formula; system; functional; remark; LUMO level of the upper half of the slab relative to vacuum [eV]
rearranged hydroxylated hexagonal La2O3(0001) surface with OH groups, after substitution of Cl for 2.5 OH per nm²; lateral cell area of 1.20 nm²; r2SCAN+rVV10; a rebuilt layer, which a real surface needn't reach; -1.47
HF-modified α-Al2O3(0001) (7.3 molecules/nm² adsorbed on the bare surface); lateral cell area of 1.37 nm²; r2SCAN+rVV10; a rebuilt layer, which a real surface needn't reach; -1.31